{"formula": "monoclinic HfO₂", "sg": "P2₁/c", "case": "La_Hf-C_O associate, minimum-energy configuration at every charge state", "xc": "DD-r²SCAN", "remark": "not checked against measurements", "relaxation volume ΔV_rel of the 0 charge state [Å3]": 18.3}